Simulation summary

Formula, System, Theory, Remark, Atoms-in-molecules (AIM) charge on Hf in the ground state [e]
fluorinated monoclinic HfO2(-111) with a surface F density of 18.3 × 10¹⁴ cm⁻², "surface Hf atom (bonded to 5 F and O, and to N of the adsorbate; 0.7 Å below the adsorbate-free surface's top heavy atom) beside intact adsorbed ZrCp(NMe2)3, at a coverage of 0.76/nm²", r²SCAN on r²SCAN+rVV10 geometries, "the surface is metastable, as it has a lower form; partly dissociated, with a bond stretched by over 18%; a bond of the surface opens", 2.73